transition-state theory on optB88-vdW//r2SCAN+rVV10 gives the reaction [C4H9O3P]H* + MoCl5 → [C4H9O3P]MoCl4* + HCl at a full inhibitor layer of butylphosphonic acid (bound by BuPO3H2 → PC4H10O3* + H*; 2.8 per nm²) on wurtzite-type CoO(0001) surface with a bridging OH coverage of 5.7 nm⁻² (model of the native oxide of Co) (1.40 nm² cell, gas at 10 Pa) (remark: not checked against measurements; a chelated product may be lower; the separated products may be too high; this method nearly closes the oxide's gap; with estimated vibrations) an E_a,des of the gaseous product at 400 °C (Arrhenius) of 0.46 eV and a common logarithm of k_des in s⁻¹ for the volatile product at 400 °C of 11.7.
transition-state theory on rev-vdW-DF2//r2SCAN+rVV10 predicts that the reaction Ru(tmm)(CO)3 → Ru(tmm)(CO)2* + CO (Ru(tmm)(CO)3 = tricarbonyl(trimethylenemethane)ruthenium) at a full inhibitor layer of (dimethylamino)trimethylsilane (bound by SiMe3(NMe2) + H* → SiC3H9* + C2H7N; 3.3 per nm²), less one molecule per cell, on Si0.5Ge0.5(100), with OH on each dimer's Si and H on its Ge, on alternate sides of the row (1.22 nm² cell, gas at 10 Pa) (remark: not checked against measurements; a spectator ligand has slipped on or left its metal; from a constrained structure, not a true saddle; one random arrangement of the alloy; the constraint may raise the top; the true top may be higher; with estimated vibrations) has a log10 of the site-normalised net rate (s⁻¹) at 150 °C, parallel reactions not considered of -21.5, a log10 of the site-normalised net rate (s⁻¹) at 250 °C, parallel reactions not considered of -17.7 and a log10 of the site-normalised net rate (s⁻¹) at 350 °C, parallel reactions not considered of -15.1.
r2SCAN+rVV10 gives the reaction N-H* + MoO2Cl2 → N-MoOCl2(OH)* on dimerized Si(100)-(2×1) slab bearing one NH2 per dimer along one side of the row and one H per dimer along the other (1.18 nm² cell) (remark: this method missed its lab check on barriers; a spin crossing wasn't calculated; other bonds change too; the saddle may be that of another motion) an activation barrier from the adsorbed state of 0.51 eV, an apparent activation energy relative to the separated reactants of -0.71 eV and a maximum activation energy from any minimum along the reaction path of 1.14 eV.
transition-state theory on HSE06-D3(BJ)//r2SCAN+rVV10 predicts that the reaction Ru(dmpd)* + H2 → RuH* + Hdmpd on methylated amorphous SiO2 (a model of SiOCH), with 2.8 Si-CH3 and 1.4 OH per nm², carrying the product of O-H* + Ru(dmpd)2 → O-Ru(dmpd)* + Hdmpd (1.45 nm² cell, gas at 10 Pa) (remark: not checked against measurements; one patch of a glass that a learned potential made; the precursor's own reaction is doubtful; the slab may have a lower form) has an E_a,des of the gaseous product at 250 °C (Arrhenius) of 3.12 eV and a common logarithm of k_des in s⁻¹ for the volatile product at 250 °C of -9.1.